Boltzmann equation in r2SCAN gives strontium gallium oxide (Sr5Ga6O14) (No. 14) a share of the lattice thermal conductivity that is tunnelling between modes at 300 K by the Boltzmann equation in r2SCAN of 39.18 %, a ratio of the lattice thermal conductivity in r2SCAN at 300 K in the best direction to that in the worst of 1.55, a lattice thermal conductivity in r2SCAN at 300 K in the worst direction of 1.07 W/(m K) and a mean width of the phonons, as a share of their frequency, in r2SCAN at 300 K of 3.3 %.
Experimentally, CaO (Fm-3m) has a thermal conductivity of 14 W/(m K) (ceramic, pore-free). Boltzmann equation in r2SCAN predicts that rock-salt CaO (Fm-3m) has a share of the lattice thermal conductivity that is tunnelling between modes at 300 K by the Boltzmann equation in r2SCAN of 0.53 %, a ratio of the best direction's lattice thermal conductivity to the worst's at 300 K by the Boltzmann equation in r2SCAN of 1.00, a lattice thermal conductivity in its worst direction at 300 K by the Boltzmann equation in r2SCAN of 28.25 W/(m K), a mean width of the phonons, as a share of their frequency, in r2SCAN at 300 K of 1.5 % and a mean lattice thermal conductivity in r2SCAN at 300 K of 28.25 W/(m K).
Boltzmann equation in r2SCAN predicts that holmium molybdenum nitride (HoMoN2) (No. 62) has a share of the lattice thermal conductivity that is tunnelling between modes at 300 K by the Boltzmann equation in r2SCAN of 0.75 % and a mean width of the phonons, as a share of their frequency, in r2SCAN at 300 K of 0.6 %.
Boltzmann equation in r2SCAN predicts that RuSi2 (Cmce) has a share of the lattice thermal conductivity that is tunnelling between modes at 300 K by the Boltzmann equation in r2SCAN of 2.38 %, a ratio of the best direction's lattice thermal conductivity to the worst's at 300 K by the Boltzmann equation in r2SCAN of 1.14, a lattice thermal conductivity in its worst direction at 300 K by the Boltzmann equation in r2SCAN of 18.79 W/(m K), a mean width of the phonons, as a share of their frequency, at 300 K by the Boltzmann equation in r2SCAN of 0.38 % and a mean lattice thermal conductivity in r2SCAN at 300 K of 19.93 W/(m K).
Boltzmann equation in r2SCAN gives CdGaAsS (R3m) a share of the lattice thermal conductivity that is tunnelling between modes at 300 K by the Boltzmann equation in r2SCAN of 0.00 %, a ratio of the best direction's lattice thermal conductivity to the worst's at 300 K by the Boltzmann equation in r2SCAN of 1.21, a lattice thermal conductivity in its worst direction at 300 K by the Boltzmann equation in r2SCAN of 12.09 W/(m K), a mean width of the phonons, as a share of their frequency, at 300 K by the Boltzmann equation in r2SCAN of 0.90 % and a mean lattice thermal conductivity in r2SCAN at 300 K of 13.77 W/(m K).
Boltzmann equation in r2SCAN gives α-Zn2V2O7 (No. 15) a share of the lattice thermal conductivity that is tunnelling between modes at 300 K by the Boltzmann equation in r2SCAN of 23.43 %, a ratio of the best direction's lattice thermal conductivity to the worst's at 300 K by the Boltzmann equation in r2SCAN of 1.34, a lattice thermal conductivity in r2SCAN at 300 K in the worst direction of 2.06 W/(m K), a mean width of the phonons, as a share of their frequency, at 300 K by the Boltzmann equation in r2SCAN of 4.23 % and a mean lattice thermal conductivity at 300 K by the Boltzmann equation in r2SCAN of 2.40 W/(m K).
Boltzmann equation in r2SCAN predicts that orthorhombic MgGeN2 (No. 33) has a share of the lattice thermal conductivity that is tunnelling between modes at 300 K by the Boltzmann equation in r2SCAN of 0.00 %, a ratio of the best direction's lattice thermal conductivity to the worst's at 300 K by the Boltzmann equation in r2SCAN of 1.08, a lattice thermal conductivity in r2SCAN at 300 K in the worst direction of 62.6 W/(m K), a mean width of the phonons, as a share of their frequency, at 300 K by the Boltzmann equation in r2SCAN of 0.40 % and a mean lattice thermal conductivity at 300 K by the Boltzmann equation in r2SCAN of 65.40 W/(m K).
Boltzmann equation in r2SCAN predicts that Cu2MgSiTeSe3 (No. 8) has a share of the lattice thermal conductivity that is tunnelling between modes at 300 K by the Boltzmann equation in r2SCAN of 2.00 %, a ratio of the best direction's lattice thermal conductivity to the worst's at 300 K by the Boltzmann equation in r2SCAN of 1.17, a lattice thermal conductivity in its worst direction at 300 K by the Boltzmann equation in r2SCAN of 4.08 W/(m K), a mean width of the phonons, as a share of their frequency, at 300 K by the Boltzmann equation in r2SCAN of 2.20 % and a mean lattice thermal conductivity in r2SCAN at 300 K of 4.37 W/(m K).
Boltzmann equation in r2SCAN predicts that scandium aluminum oxide (Sc3AlO6) (No. 148) has a share of the lattice thermal conductivity that is tunnelling between modes at 300 K by the Boltzmann equation in r2SCAN of 4.50 %, a ratio of the best direction's lattice thermal conductivity to the worst's at 300 K by the Boltzmann equation in r2SCAN of 1.13, a lattice thermal conductivity in its worst direction at 300 K by the Boltzmann equation in r2SCAN of 16.09 W/(m K), a mean width of the phonons, as a share of their frequency, at 300 K by the Boltzmann equation in r2SCAN of 1.11 %, a mean lattice thermal conductivity at 300 K by the Boltzmann equation in r2SCAN of 17.51 W/(m K) and a mean lattice thermal conductivity in r2SCAN at 300 K in grains of 20 nm of 6.03 W/(m K).
Boltzmann equation in r2SCAN predicts that europium gadolinium sulfide (EuGd3S4) (No. 47) has a share of the lattice thermal conductivity that is tunnelling between modes at 300 K by the Boltzmann equation in r2SCAN of 0.15 % and a mean width of the phonons, as a share of their frequency, at 300 K by the Boltzmann equation in r2SCAN of 0.47 %.
Boltzmann equation in r2SCAN+rVV10 predicts that actinium nitride (AcN) (No. 186) has a share of the lattice thermal conductivity that is tunnelling between modes at 300 K by the Boltzmann equation in r2SCAN of 0.26 %, a ratio of the best direction's lattice thermal conductivity to the worst's at 300 K by the Boltzmann equation in r2SCAN of 1.34, a lattice thermal conductivity in its worst direction at 300 K by the Boltzmann equation in r2SCAN of 19.93 W/(m K), a mean width of the phonons, as a share of their frequency, at 300 K by the Boltzmann equation in r2SCAN of 0.89 %, a mean lattice thermal conductivity at 300 K by the Boltzmann equation in r2SCAN of 22.19 W/(m K) and a mean lattice thermal conductivity in r2SCAN with dispersion forces at 300 K in grains of 20 nm of 6.66 W/(m K).
Boltzmann equation in r2SCAN+rVV10 gives chalcopyrite BeGeP2 a share of the lattice thermal conductivity that is tunnelling between modes at 300 K by the Boltzmann equation in r2SCAN of 0.35 %, a ratio of the best direction's lattice thermal conductivity to the worst's at 300 K by the Boltzmann equation in r2SCAN of 1.04, a lattice thermal conductivity in its worst direction at 300 K by the Boltzmann equation in r2SCAN of 65.93 W/(m K), a mean width of the phonons, as a share of their frequency, at 300 K by the Boltzmann equation in r2SCAN of 0.21 % and a mean lattice thermal conductivity at 300 K by the Boltzmann equation in r2SCAN of 66.90 W/(m K).
Experiment gives Al2O3 (hexagonal, R-3c) a thermal conductivity of 30 W/(m K). Boltzmann equation in r2SCAN+rVV10 predicts that Al2O3 (Pbcn) has a share of the lattice thermal conductivity that is tunnelling between modes at 300 K by the Boltzmann equation in r2SCAN of 3.80 %, a ratio of the best direction's lattice thermal conductivity to the worst's at 300 K by the Boltzmann equation in r2SCAN of 1.20, a lattice thermal conductivity in its worst direction at 300 K by the Boltzmann equation in r2SCAN of 20.87 W/(m K), a mean width of the phonons, as a share of their frequency, at 300 K by the Boltzmann equation in r2SCAN of 0.83 % and a mean lattice thermal conductivity in r2SCAN with dispersion forces at 300 K of 22.4 W/(m K).
Boltzmann equation in r2SCAN gives Cu2ZnSiTe2S2 (No. 5) a share of the lattice thermal conductivity that is tunnelling between modes at 300 K by the Boltzmann equation in r2SCAN of 1.32 %, a ratio of the best direction's lattice thermal conductivity to the worst's at 300 K by the Boltzmann equation in r2SCAN of 1.05, a lattice thermal conductivity in its worst direction at 300 K by the Boltzmann equation in r2SCAN of 5.79 W/(m K), a mean width of the phonons, as a share of their frequency, at 300 K by the Boltzmann equation in r2SCAN of 2.41 % and a mean lattice thermal conductivity in r2SCAN at 300 K of 5.93 W/(m K).
Boltzmann equation in r2SCAN+rVV10 predicts that Li2HgSiTe4 (No. 121) has a share of the lattice thermal conductivity that is tunnelling between modes at 300 K by the Boltzmann equation in r2SCAN of 5.95 %, a ratio of the best direction's lattice thermal conductivity to the worst's at 300 K by the Boltzmann equation in r2SCAN of 1.48, a lattice thermal conductivity in its worst direction at 300 K by the Boltzmann equation in r2SCAN of 1.08 W/(m K), a mean width of the phonons, as a share of their frequency, at 300 K by the Boltzmann equation in r2SCAN of 3.05 % and a mean lattice thermal conductivity at 300 K by the Boltzmann equation in r2SCAN of 1.43 W/(m K).
Boltzmann equation in r2SCAN+rVV10 gives zirconium selenide (ZrSe5) (No. 63) a share of the lattice thermal conductivity that is tunnelling between modes at 300 K by the Boltzmann equation in r2SCAN of 6.00 % and a mean width of the phonons, as a share of their frequency, in r2SCAN with dispersion forces at 300 K of 2.8 %.